Simulation summary

formula	space group	functional	remark	result
KCuS	P-6m2	DFT (r2SCAN)	doubtful	orientationally averaged effective hole mass (harmonic average) 0.437 m_e
tetragonal B1 Cu1 Ga1 Na1 O4	I-4	DFT (r2SCAN)	doubtful	orientationally averaged effective hole mass (harmonic average) 7.112 m_e
tetragonal Cr1 Cu2 S4	I-42m	rev-vdW-DF2+U	-	orientationally averaged effective hole mass (harmonic average) 0.745 m_e
monoclinic Lu1 O3 Sc1	P21/m	DFT (r2SCAN)	-	orientationally averaged effective hole mass (harmonic average) 1.111 m_e
Hg2SiS4	I-4	DFT (r2SCAN)	-	orientationally averaged effective hole mass (harmonic average) 0.956 m_e
tetragonal Cs1 In2 O4 Rb1	I-4	DFT (LDA)	-	orientationally averaged effective hole mass (harmonic average) 2.233 m_e; maximum zone-centre phonon frequency ω_max of the modelled cell 664.1 cm-1
monoclinic Lu1 O4 Sb1	P2/c	AM05	-	orientationally averaged effective hole mass (harmonic average) 2.425 m_e
orthorhombic Ca1 F6 Hg1 Mg1	Imm2	DFT-PBEsol	doubtful	orientationally averaged effective hole mass (harmonic average) 3.841 m_e